Ba3TiIr2O9 (P63/mmc)
functional: r²SCAN
√⟨u_c²⟩ of O at 298 K: 0.082 Å
√⟨u_⊥c²⟩ of O at 298 K: 0.083 Å

CaYO(BO3) (Pnma)
functional: r²SCAN
RMS atomic displacement (B, a axis, 298 K): 0.073 Å
root-mean-square displacement of boron atoms along b at 298 K: 0.079 Å
√⟨u_c²⟩ of B at 298 K: 0.073 Å
RMS atomic displacement (O, a axis, 298 K): 0.079 Å
root-mean-square displacement of oxygen atoms along b at 298 K: 0.096 Å
√⟨u_c²⟩ of O at 298 K: 0.084 Å

Cs₂V₂O₆·H₂O (No. 57)
functional: r²SCAN
RMS atomic displacement (O, a axis, 298 K): 0.181 Å
root-mean-square displacement of oxygen atoms along b at 298 K: 0.197 Å
√⟨u_c²⟩ of O at 298 K: 0.167 Å
RMS atomic displacement (H, a axis, 298 K): 0.222 Å
root-mean-square displacement of hydrogen atoms along b at 298 K: 0.229 Å
√⟨u_c²⟩ of H at 298 K: 0.193 Å

ErCoC₆N₆ (No. 194)
functional: r²SCAN
√⟨u_c²⟩ of N at 298 K: 0.141 Å
√⟨u_⊥c²⟩ of N at 298 K: 0.171 Å

C₂H₁₀CdCl₄N₂ (No. 14)
functional: r2SCAN+rVV10
RMS atomic displacement (Cd, a axis, 298 K): 0.134 Å
root-mean-square displacement of cadmium atoms along b at 298 K: 0.133 Å
√⟨u_c²⟩ of Cd at 298 K: 0.130 Å
RMS atomic displacement (C, a axis, 298 K): 0.154 Å
root-mean-square displacement of carbon atoms along b at 298 K: 0.171 Å
√⟨u_c²⟩ of C at 298 K: 0.180 Å

Be₂MgP₂ (No. 164)
functional: r²SCAN
√⟨u_c²⟩ of Mg at 298 K: 0.095 Å
√⟨u_⊥c²⟩ of Mg at 298 K: 0.099 Å
√⟨u_c²⟩ of Be at 298 K: 0.097 Å
√⟨u_⊥c²⟩ of Be at 298 K: 0.089 Å
√⟨u_c²⟩ of P at 298 K: 0.075 Å
√⟨u_⊥c²⟩ of P at 298 K: 0.073 Å

Ga4B6O15 (R3)
functional: r²SCAN
√⟨u_c²⟩ of Ga at 298 K: 0.060 Å
√⟨u_⊥c²⟩ of Ga at 298 K: 0.069 Å
√⟨u_c²⟩ of B at 298 K: 0.062 Å
√⟨u_⊥c²⟩ of B at 298 K: 0.078 Å
√⟨u_c²⟩ of O at 298 K: 0.068 Å
√⟨u_⊥c²⟩ of O at 298 K: 0.085 Å

KSi₂N₃ (No. 36)
functional: r²SCAN
RMS atomic displacement (N, a axis, 298 K): 0.061 Å
root-mean-square displacement of nitrogen atoms along b at 298 K: 0.063 Å
√⟨u_c²⟩ of N at 298 K: 0.062 Å

CrB₂ (No. 194)
functional: r²SCAN
√⟨u_c²⟩ of Cr at 298 K: 0.042 Å
√⟨u_⊥c²⟩ of Cr at 298 K: 0.047 Å
√⟨u_c²⟩ of B at 298 K: 0.062 Å
√⟨u_⊥c²⟩ of B at 298 K: 0.056 Å

alpha-MoZnO₄
functional: r²SCAN
RMS atomic displacement (Zn, a axis, 298 K): 0.091 Å
root-mean-square displacement of zinc atoms along b at 298 K: 0.092 Å
√⟨u_c²⟩ of Zn at 298 K: 0.097 Å
RMS atomic displacement (Mo, a axis, 298 K): 0.080 Å
root-mean-square displacement of molybdenum atoms along b at 298 K: 0.086 Å
√⟨u_c²⟩ of Mo at 298 K: 0.086 Å

alpha-Ti₂Se
functional: r²SCAN
RMS atomic displacement (Ti, a axis, 298 K): 0.070 Å
root-mean-square displacement of titanium atoms along b at 298 K: 0.068 Å
√⟨u_c²⟩ of Ti at 298 K: 0.071 Å
RMS atomic displacement (Se, a axis, 298 K): 0.065 Å
root-mean-square displacement of selenium atoms along b at 298 K: 0.068 Å
√⟨u_c²⟩ of Se at 298 K: 0.063 Å

BiMg₂CaAs (No. 156)
functional: r2SCAN+rVV10
√⟨u_c²⟩ of As at 298 K: 0.095 Å
√⟨u_⊥c²⟩ of As at 298 K: 0.093 Å

SrMgCoF6 (P-31c)
functional: r2SCAN+U
√⟨u_c²⟩ of Sr at 298 K: 0.082 Å
√⟨u_⊥c²⟩ of Sr at 298 K: 0.101 Å
√⟨u_c²⟩ of Mg at 298 K: 0.105 Å
√⟨u_⊥c²⟩ of Mg at 298 K: 0.088 Å
√⟨u_c²⟩ of Co at 298 K: 0.109 Å
√⟨u_⊥c²⟩ of Co at 298 K: 0.085 Å

Ag₂TeO₅ (No. 9)
functional: r²SCAN
RMS atomic displacement (O, a axis, 298 K): 0.120 Å
root-mean-square displacement of oxygen atoms along b at 298 K: 0.092 Å
√⟨u_c²⟩ of O at 298 K: 0.124 Å

forsterite (Mg2SiO4) (Pnma)
functional: r²SCAN
RMS atomic displacement (Mg, a axis, 298 K): 0.074 Å
root-mean-square displacement of magnesium atoms along b at 298 K: 0.070 Å
√⟨u_c²⟩ of Mg at 298 K: 0.070 Å
RMS atomic displacement (Si, a axis, 298 K): 0.062 Å
root-mean-square displacement of silicon atoms along b at 298 K: 0.061 Å
√⟨u_c²⟩ of Si at 298 K: 0.052 Å

K5La4Si4O16F (I-4)
functional: r²SCAN
√⟨u_c²⟩ of O at 298 K: 0.098 Å
√⟨u_⊥c²⟩ of O at 298 K: 0.096 Å
√⟨u_c²⟩ of F at 298 K: 0.110 Å
√⟨u_⊥c²⟩ of F at 298 K: 0.119 Å

Al2TiCl8 (C2/c)
functional: r2SCAN+U+rVV10
RMS atomic displacement (Al, a axis, 298 K): 0.149 Å
root-mean-square displacement of aluminum atoms along b at 298 K: 0.163 Å
√⟨u_c²⟩ of Al at 298 K: 0.130 Å
RMS atomic displacement (Ti, a axis, 298 K): 0.159 Å
root-mean-square displacement of titanium atoms along b at 298 K: 0.154 Å
√⟨u_c²⟩ of Ti at 298 K: 0.123 Å

Ti₂PtBa₄O₁₀ (No. 64)
functional: r²SCAN
RMS atomic displacement (Ti, a axis, 298 K): 0.066 Å
root-mean-square displacement of titanium atoms along b at 298 K: 0.072 Å
√⟨u_c²⟩ of Ti at 298 K: 0.068 Å
RMS atomic displacement (O, a axis, 298 K): 0.094 Å
root-mean-square displacement of oxygen atoms along b at 298 K: 0.092 Å
√⟨u_c²⟩ of O at 298 K: 0.103 Å

ZnCaSrSb₂ (No. 36)
functional: r2SCAN+rVV10
RMS atomic displacement (Zn, a axis, 298 K): 0.102 Å
root-mean-square displacement of zinc atoms along b at 298 K: 0.118 Å
√⟨u_c²⟩ of Zn at 298 K: 0.126 Å
RMS atomic displacement (Sb, a axis, 298 K): 0.087 Å
root-mean-square displacement of antimony atoms along b at 298 K: 0.095 Å
√⟨u_c²⟩ of Sb at 298 K: 0.111 Å

Ag2CuTaS4 (Pmn21)
functional: r²SCAN
RMS atomic displacement (Ag, a axis, 298 K): 0.221 Å
root-mean-square displacement of silver atoms along b at 298 K: 0.183 Å
√⟨u_c²⟩ of Ag at 298 K: 0.161 Å
RMS atomic displacement (Cu, a axis, 298 K): 0.162 Å
root-mean-square displacement of copper atoms along b at 298 K: 0.160 Å
√⟨u_c²⟩ of Cu at 298 K: 0.144 Å

ZnNiGeO4 (P4122)
functional: r2SCAN+U
√⟨u_c²⟩ of O at 298 K: 0.068 Å
√⟨u_⊥c²⟩ of O at 298 K: 0.066 Å

Ag2BeGeO4 (I-4)
functional: r²SCAN
√⟨u_c²⟩ of Ag at 298 K: 0.148 Å
√⟨u_⊥c²⟩ of Ag at 298 K: 0.113 Å
√⟨u_c²⟩ of Be at 298 K: 0.090 Å
√⟨u_⊥c²⟩ of Be at 298 K: 0.085 Å
√⟨u_c²⟩ of Ge at 298 K: 0.080 Å
√⟨u_⊥c²⟩ of Ge at 298 K: 0.074 Å

Pt4SeS3 (P-4m2)
functional: r²SCAN
√⟨u_c²⟩ of Pt at 298 K: 0.055 Å
√⟨u_⊥c²⟩ of Pt at 298 K: 0.079 Å
√⟨u_c²⟩ of Se at 298 K: 0.053 Å
√⟨u_⊥c²⟩ of Se at 298 K: 0.075 Å
√⟨u_c²⟩ of S at 298 K: 0.054 Å
√⟨u_⊥c²⟩ of S at 298 K: 0.075 Å

ordered Ba₀.₅Ca₀.₅AgAs (No. 164)
functional: r2SCAN+rVV10
√⟨u_c²⟩ of As at 298 K: 0.134 Å
√⟨u_⊥c²⟩ of As at 298 K: 0.086 Å

BaSr4Fe5O15 (P4/mmm)
functional: r2SCAN+U
√⟨u_c²⟩ of O at 298 K: 0.089 Å
√⟨u_⊥c²⟩ of O at 298 K: 0.088 Å

GaNi₂SbO₆ (No. 146)
functional: r2SCAN+U
√⟨u_c²⟩ of O at 298 K: 0.071 Å
√⟨u_⊥c²⟩ of O at 298 K: 0.066 Å

Al₂Mg₂Te₂S₃ (No. 164)
functional: r2SCAN+rVV10
√⟨u_c²⟩ of S at 298 K: 0.100 Å
√⟨u_⊥c²⟩ of S at 298 K: 0.108 Å

CeH₂CP₂O₆ (No. 12)
functional: r2SCAN+U
RMS atomic displacement (O, a axis, 298 K): 0.108 Å
root-mean-square displacement of oxygen atoms along b at 298 K: 0.102 Å
√⟨u_c²⟩ of O at 298 K: 0.103 Å

GaSiSe (No. 166)
functional: r2SCAN+rVV10
√⟨u_c²⟩ of Ga at 298 K: 0.104 Å
√⟨u_⊥c²⟩ of Ga at 298 K: 0.098 Å
√⟨u_c²⟩ of Si at 298 K: 0.101 Å
√⟨u_⊥c²⟩ of Si at 298 K: 0.086 Å
√⟨u_c²⟩ of Se at 298 K: 0.107 Å
√⟨u_⊥c²⟩ of Se at 298 K: 0.092 Å

PdCuP₂O₇ (No. 15)
functional: r²SCAN
RMS atomic displacement (P, a axis, 298 K): 0.069 Å
root-mean-square displacement of phosphorus atoms along b at 298 K: 0.081 Å
√⟨u_c²⟩ of P at 298 K: 0.073 Å
RMS atomic displacement (O, a axis, 298 K): 0.086 Å
root-mean-square displacement of oxygen atoms along b at 298 K: 0.109 Å
√⟨u_c²⟩ of O at 298 K: 0.100 Å

C₈H₁₀CoN₄O₆S₂ (No. 2)
functional: r2SCAN+rVV10
RMS atomic displacement (O, a axis, 298 K): 0.147 Å
root-mean-square displacement of oxygen atoms along b at 298 K: 0.143 Å
√⟨u_c²⟩ of O at 298 K: 0.114 Å
RMS atomic displacement (N, a axis, 298 K): 0.121 Å
root-mean-square displacement of nitrogen atoms along b at 298 K: 0.117 Å
√⟨u_c²⟩ of N at 298 K: 0.097 Å

Ag3NbSe2S2 (Cmm2)
functional: r2SCAN+rVV10
RMS atomic displacement (Ag, a axis, 298 K): 0.182 Å
root-mean-square displacement of silver atoms along b at 298 K: 0.183 Å
√⟨u_c²⟩ of Ag at 298 K: 0.184 Å
RMS atomic displacement (Nb, a axis, 298 K): 0.108 Å
root-mean-square displacement of niobium atoms along b at 298 K: 0.107 Å
√⟨u_c²⟩ of Nb at 298 K: 0.109 Å